* diffusion of the Ti self-interstitial along the Σ13 (510)[001] symmetric tilt grain boundary in rock-salt TiN: r2SCAN meta-GGA (remark: not checked against measurements) E_seg relative to the same defect in bulk TiN (negative = bound) -9.01 eV